Sn₂S₃Te (C2/m), two-dimensional structure, layer count 1 by r2SCAN+D3(BJ)-ATM+SOC => valence band maximum below the vacuum level 6.1 eV
NaVF₄ (P2₁/c), (001) facet, 7.3 Å thick film by HISS => valence band maximum below the vacuum level 7.5 eV
Pb₃O₄ (Pbam), (100) facet, 6.8 Å thick film by HISS => valence band maximum below the vacuum level 7.2 eV
InGa₃PAs₃ (P1), (010) facet, 8.1 Å thick film by LDA => valence band maximum below the vacuum level 5.3 eV
ScSeS (P1̄), (100) facet, 3.7 Å thick film by HSE12 => valence band maximum below the vacuum level 5.9 eV
MgZnO₂ (P4̄m2), (100) facet, 8.1 Å thick film by r2SCAN => valence band maximum below the vacuum level 5.7 eV
KNaZnSe2, (001) film, about 8 Å thick (on the ordered crystal's own axes), with S for the outermost Se by PBEsol => valence band maximum below the vacuum level 4.6 eV
Ba₄SbBr₅ (C2/m), (010) facet, 9.8 Å thick film by r2SCAN => valence band maximum below the vacuum level 4.1 eV
CmCl₃ (P6₃/m), (0001) facet, 8.2 Å thick film by optPBE-vdW => valence band maximum below the vacuum level 6.8 eV
K₆O₂Se (P3̄1m), (112̄0) facet, 10.3 Å thick film by r2SCAN+D3(BJ)-ATM => valence band maximum below the vacuum level 1.9 eV
HgGeSe (Pmn2₁), (110) facet, 6.6 Å thick film by HSE12 => valence band maximum below the vacuum level 4.8 eV
LaPtI, two-dimensional structure by HISS => valence band maximum below the vacuum level 5.3 eV
scheelite-type CaMoO₄ (I4₁/a), (001) facet, 5.7 Å thick film by r2SCAN => valence band maximum below the vacuum level 7.7 eV
HfTiS₄ (C2/m), two-dimensional structure, 3-layer-thick film by r2SCAN+D3(BJ) => valence band maximum below the vacuum level 6.4 eV
In₃Al₂P₃Sb₂ (Cm), (010) facet, 4.2 Å thick film by vdW-DF2 => valence band maximum below the vacuum level 5.6 eV
IrSiTe (P2₁/c), (010) facet, 6.3 Å thick film by PBEsol => valence band maximum below the vacuum level 4.9 eV